Q: What does SCAN give for Al₆Pt₃NiRu₂ (Cm, no. 8)?
A: The density of states within about 0.4 eV of the Fermi level is 0.335 states/eV per atom.

Q: What does GGA-PBEsol give for G-phase Al₁₂Mn?
A: The density of states within about 0.4 eV of the Fermi level is 0.299 states/eV per atom.

Q: What does RPBE give for YSi2 (P6/mmm)?
A: The density of states within about 0.4 eV of the Fermi level is 0.525 states/eV per atom.

Q: What does WC give for Cd substituting for In (next to 3 N) in In3GaN3As (Pm) (8.33% Cd) (remark: doubtful: the cells may differ in a second way, such as a distortion that only some of them made, so their differences needn't come from the stated change)?
A: The density of states within about 0.4 eV of the Fermi level is 0.095 states/eV per atom.

Q: What does DFT-LDA give for As substituting for Se in hexagonal FeSe (P63/mmc) (25% As)?
A: The density of states within about 0.4 eV of the Fermi level is 1.200 states/eV per atom, the spin polarisation near the Fermi level is -36.73 %, the net spin moment of the cell is 7.266 μB and the largest spin moment on one atom is 2.060 μB.

Q: What does DFT-LDA give for a neutral vacant Ti site (Va(Ti)) (site 3 of 3) in a sheet of Ti₃ZrTe₄P₂ (20-atom supercell)?
A: The density of states within about 0.4 eV of the Fermi level is 0.532 states/eV per atom.

Q: What does rev-vdW-DF2 give for TaTeF₂ (P4/mmm, no. 123)?
A: The density of states within about 0.4 eV of the Fermi level is 0.526 states/eV per atom.

Task: estimate the PBE+rVV10L result for an In-for-Sn substitution (In(Sn)) in Heusler SnAg₂Li (site fraction 1/8).
Answer: density of states within about 0.4 eV of the Fermi level 0.243 states/eV per atom

Q: What does optB88-vdW give for fcc copper?
A: The density of states within about 0.4 eV of the Fermi level is 0.277 states/eV per atom.

Q: What does GGA-PBEsol give for a C-for-N substitution (C(N)) in rocksalt hafnium(III) nitride (Fm3̄m, no. 225) (site fraction 1/16)?
A: The density of states within about 0.4 eV of the Fermi level is 0.286 states/eV per atom.

Q: What does DFT-LDA give for an As-for-S substitution (As(S)) (site 2 of 3) in ordered ZrS₁.₅Se₀.₅ (P3m1, no. 156) (site fraction 1/12) (remark: doubtful)?
A: The density of states within about 0.4 eV of the Fermi level is 0.364 states/eV per atom.

Q: What does r2SCAN+rVV10 give for Hf2P3I3 (Pm)?
A: The density of states within about 0.4 eV of the Fermi level is 0.202 states/eV per atom.

Q: What does DFT-LDA give for niobium(II) oxide (Pm3̄m, no. 221)?
A: The density of states within about 0.4 eV of the Fermi level is 0.391 states/eV per atom.

Task: estimate the DFT-LDA result for a C-for-B substitution (C(B)) in TiMgB₄ (P6/mmm, no. 191) (C doping level: 6.25%).
Answer: density of states within about 0.4 eV of the Fermi level 0.190 states/eV per atom

Task: estimate the GGA-PBE result for a neutral vacant C site (Va(C)) in 211 MAX phase AlNb₂C (32-atom supercell).
Answer: density of states within about 0.4 eV of the Fermi level 0.439 states/eV per atom

Task: estimate the GGA-PBE result for a C-for-N substitution (C(N)) in Sc₃NTe₃ (P6̄2m, no. 189) (site fraction 1/4).
Answer: density of states within about 0.4 eV of the Fermi level 0.208 states/eV per atom